a collision-limit estimate on ωB97M(2)//PBE0-D3(BJ) gives the gas-phase reaction AlMe2(OMe) → AlMe2 + OMe (remark: not checked against measurements) an upper-bound log10 k(p→∞) at 200 °C, with k in s⁻¹ of -35.9, an upper-bound log10 k(p→∞) at 300 °C, with k in s⁻¹ of -26.5 and an upper-bound log10 k(p→∞) at 400 °C, with k in s⁻¹ of -19.8.
DFT-HSE06 gives a complex of a carbon atom occupying an oxygen lattice site and a phosphorus atom occupying a silicon lattice site (C(O)–P(Si)) in α-quartz silica (P3221) (charge +1, spin 1, about C1 symmetry, nucleus: O with 2 Si at 1.60 to 1.62 Å, 2.79 Å from the atom with the most spin) an oxygen-17 hyperfine interaction tensor eigenvalue closest to zero of 0.61 MHz, an oxygen-17 hyperfine interaction tensor eigenvalue with the middle absolute value of 1.57 MHz, an oxygen-17 hyperfine interaction tensor eigenvalue farthest from zero of -5.22 MHz and an A_iso^core(¹⁷O) of 1.87 MHz.
CCSD(T) with measured sublimation enthalpies and rev-vdW-DF2's formation energy of the solid predicts that the reaction RhCl(CO)2(g) + 4/3 Al(CH3)3(g) → RhAl(s) + 1/3 AlCl3(g) + 2 CO(g) + 4 CH3(g) has an enthalpy change of the reaction at 298 K of 3.14 eV.
rev-vdW-DF2 predicts that solid Zr(C5H5)2(CH3Se)2 (CH3Se has SMILES C[Se-]) (molecular crystal, space group P41212, 4 formula units per primitive cell, hypothetical packing copied from the Hf analogue) has a ρ of 2.054 g cm⁻³, a lattice constant a of 9.526 Å and a lattice constant c of 14.588 Å.
ωB97M-V//ωB97X-D3(BJ) predicts that the gas-phase ion-pair formation e⁻ + WCp(CO)2 → WCp(CO)⁻ + CO⁺ + e⁻ (remark: not checked against measurements; a ground state's spin is unsure; spin-contaminated) has a reaction threshold energy from thermochemistry at 0 K of 15.58 eV.
ωB97M-V//r²SCAN+rVV10 predicts that the reaction O-H* + Mo(NtBu)2(NMe2)2 → O-Mo(NtBu)2(NMe2)* + HNMe2 (Mo(NtBu)2(NMe2)2 = bis(tert-butylimido)bis(dimethylamido)molybdenum) at a full inhibitor layer of aniline (bound by aniline + OH* → C6H6N* + H2O; 4.5 per nm²), less one molecule per cell, on amorphous Al2O3 surface with an OH density of 7.2 nm⁻² (1.11 nm² periodic slab model) (remark: not checked against measurements; from a constrained structure, not a true saddle; one patch of a glass that a learned potential made; the slab has a lower form) has a TS energy relative to separated reactants of 5.13 eV and a ΔE‡ shift of the TS level by the inhibitor (inhibited − uninhibited, best site on each) of 6.38 eV.
DFT-r2SCAN predicts that an O atom (bonded to 1 Ga and 3 Zn; 2.66 Å from the defect) at an O vacancy (charge 0; the missing O was bonded to 2 In and 2 Zn; nearest metals In at 1.4 Å, Zn at 1.8 Å, In at 2.4 Å, Zn at 2.8 Å and In at 3.8 Å) in InGaZnO4 (amorphous) (remark: not checked against measurements; a learned potential made the glass; with the core hole its sign may differ) has an initial-state ΔBE(O 1s) vs. the O mean in the defect-free film of 0.27 eV and an initial-state O 1s core-level binding energy shift relative to the same atom in the defect-free structure of 0.44 eV.
DFT-r2SCAN gives an O atom (bonded to 1 In and 2 Zn; 3.71 Å from the defect) at interstitial H (charge +1; as a hydroxyl; nearest metals Ga at 2.4 Å, Zn at 2.6 Å, Zn at 2.7 Å, Zn at 2.8 Å and Ga at 3.2 Å) in In-Ga-Zn oxide (amorphous, 1:3:6 metal atomic ratio) (remark: such values missed their lab check; a learned potential made the glass) a ¹⁷O C_Q of 3.95 MHz and an EFG asymmetry parameter η of 0.57.